Formula, Case, Theory, Remark, Result
β-Si3N4(0001) with 6.0 NH2 and 6.0 NH per nm², "etch step (*N)SiF3 + HF(g) → *NH + SiF4(g) (HF breaking the last Si-N back bond; once the site has reacted with 2 HF; the site also has a dative bond), 1.50 nm² cell", RPBE//r2SCAN+rVV10, r2SCAN+rVV10 missed its lab check on barriers; a higher saddle may lie on the way; other bonds change too; the by-product is still bonded; the reference surface relaxed to a lower form; the saddle covers only a later part of the step; the saddle covers only part of the step, reverse activation energy from the adsorbed products 1.58 eV
α-cristobalite SiO2(101) with 4.9 single silanols per nm², "reaction Zn-O-H* + SiH(NMe2)3 → Zn-O-SiH(NMe2)2* + HNMe2 (next cycle's ligand exchange; following O-H* + ZnMe2 → O-ZnMe* + CH4 and then O-ZnMe* + H2O → O-Zn(OH)* + CH4; the grafted Zn is bonded to one O and one OH of the surface), 1.63 nm² cell", HSE06-D3(BJ)//r2SCAN+rVV10, r2SCAN+rVV10 missed its lab check on barriers; a higher saddle may lie on the way; the barrier may be largely the molecule's release from another site; the by-product is still bonded; the reference surface relaxed to a lower form, reverse activation energy relative to the adsorbed products 0.06 eV